Calculated properties

dicalcium ruthenate (P2_1/c) by r²SCAN -> mean on site force constant (Ca) 117 N/m, mean on site force constant (Ru) 474 N/m, mean on site force constant (O) 166 N/m
HfIr3 (Pm-3m) by r²SCAN -> mean on site force constant (Hf) 222 N/m, mean on site force constant (Ir) 226 N/m
AlAsSe3 (C2/m) by r²SCAN+rVV10 -> mean on site force constant (Al) 148 N/m, mean on site force constant (As) 154 N/m, mean on site force constant (Se) 120 N/m
Pt2GeO6 (C2/m) by r²SCAN+rVV10 -> mean on site force constant (Pt) 743 N/m, mean on site force constant (Ge) 357 N/m, mean on site force constant (O) 277 N/m